Computed values

formula & space group & functional & result & experimental value \\
\hline
TiLi3Cl6 & P2/m, no. 10 & r²SCAN & volume 20.2 Å³/atom & - \\
RuNi3Na2O8 & P-1, no. 2 & r2SCAN+U & density 4.58 g/cm³ & - \\
BaSnB2O6 & R-3, no. 148 & r2SCAN+rVV10 & density 4.86 g/cm³; energy above competing phases -5 meV/atom; cohesive energy 6.20 eV/atom & - \\
V2O3 & Ibca, no. 73 & r2SCANh & formation energy -2.84 eV/atom & V2O3 (hexagonal, R-3c): formation enthalpy -1218.8 kJ/mol, or -2.5264 eV/atom (298 K) \\
BeLi2H4 & F-43m, no. 216 & r²SCAN & magnetic moment 0.00 μB/atom & - \\
Ba7O2H7Cl3 & R3m & r2SCAN+rVV10 & density 4.24 g/cm³; energy above competing phases 51 meV/atom; cohesive energy 3.85 eV/atom & - \\
ordered KNa1.25Li0.75Bi & P-43m, no. 215 & GGA-PBE & volume 29.2 Å³/atom & - \\
GaMgLuO4 & R3m, no. 160 & HSE06 & calculated least direct gap 4.73 eV & - \\
ZrIr2 & Fd-3m & GGA-PBE & density 15.45 g/cm³; energy above competing phases 95 meV/atom; cohesive energy 7.65 eV/atom; states at Fermi level 0.98 per eV per atom & - \\
ZnTl2SiTe4 & I-42m, no. 121 & r²SCAN & density 6.70 g/cm³; energy above competing phases -7 meV/atom & - \\
CdI2 & P-3m1, no. 164 & GGA-PBE & density 4.80 g/cm³; cohesive energy 1.72 eV/atom & density 5.67 g/cm³ (α (C6)), cohesive energy 126 kcal/mol (CdI2 type) \\
ZnLuSi & I41md, no. 109 & r²SCAN & formation energy -0.60 eV/atom & - \\